{"compound": "L10 FeNi(101)", "system": "6.2 Å thick film", "method": "r²SCAN+rVV10", "remark": "doubtful: it includes the strain energy of another functional's geometry", "surface energy [J/m2]": 2.6}
{"compound": "phenacite-type germanium(IV) nitride(0001)", "system": "4.6 Å thick film", "method": "SevenNet-l3i5+D3(BJ) (machine-learned potential)", "surface energy [J/m2]": 2.3}
{"compound": "tetragonal ordered PbS0.5Se0.5(110)", "space_group": "P4/mmm", "system": "12.0 Å thick film", "method": "PBEsol", "surface energy [J/m2]": 0.2}
{"compound": "trigonal ordered In0.5Ga0.5N(11-20)", "space_group": "P3m1", "system": "8.4 Å thick film", "method": "PBEsol", "surface energy [J/m2]": 1.4}